Task: estimate the r2SCAN ΔSCF on r2SCAN+rVV10 geometries result for a Ta atom (bonded to 5 N, and to O of the surface) of intact adsorbed Ta(NMe2)5 on dimerized Si(100) (2×1) fully covered by OH/H pairs, one per dimer, with the OH groups in line along one side of the row (surface concentration Γ = 0.85 nm⁻²) (remark: not checked against measurements; less sure for a transition metal in a compound).
Answer: core-level Ta 4f7/2 binding-energy shift (relative to Ta bonded to 5 N in gaseous Ta(NMe2)5) -0.42 eV, initial-state part of the Ta 4f7/2 shift (relative to Ta bonded to 5 N in gaseous Ta(NMe2)5) 0.64 eV and final-state (screening) part of the Ta 4f7/2 shift (relative to Ta bonded to 5 N in gaseous Ta(NMe2)5) -1.06 eV